Calculated properties

Crystal & Space group & Case & Method & Median free path (heat carriers) [nm] & Median speed (heat carriers) [km/s] & Median lifetime (heat carriers) [ps] \\
\hline
SrScAsH2 & Cmcm & at 600 K & DFT-r2SCAN & 13 & 2.7 & 5.4 \\